Calculated properties

Compound & Space group & Theory & Crystal density [g/cm^3] & Formation energy with respect to competing phases [meV per atom] & E_coh [eV per atom] & measured \\
\hline
Ba2CuH5 & Ama2 & r2SCAN+rVV10 & 4.43 & -7 & 3.06 & - \\
GeSe2 & I212121 & r2SCAN+rVV10 & 4.87 & 29 & 3.43 & GeSe2 (layered, α-GeS2 type, P21/c): density = 4.39 g/cm³; GeSe2 (phase not stated): cohesive energy = 3.14 eV per atom (heats of formation) \\